Computed values

We ran DFT-PBEsol on Mg1 O6 Si2 Zn1 in R3, rhombohedral and found that its wavenumber of the lowest-lying optical phonon at the Brillouin zone centre (negative if imaginary) is 154.2 cm^-1, its average high-frequency dielectric constant is 3.490, its directionally averaged long-wavelength refractive index is 1.868 and its ne − no is 0.000.